Computed values

* cubic Ca2ZrTiO6 (Fm-3m, #225): SevenNet-l3i5 (machine-learned potential) ΔEf -3.07 eV per atom
* hexagonal Bi2GaAlO6 (P-6m2, #187): DFT (PBE) (remark: doubtful: it includes the strain energy of another functional's geometry) ΔEf -1.63 eV per atom